Calculated properties

Calculations on an O atom (bonded to 2 In and 1 Zn at 1.90 to 2.13 Å) in InGaZnO$_{4}$ quenched into the amorphous state at 3 K ps⁻¹ (no defects, quench #1) with DFT-r2SCAN (remark: such values missed their lab check; a learned potential made the glass) yield a C_Q(¹⁷O) of 6.14 MHz and a quadrupolar asymmetry of 0.49.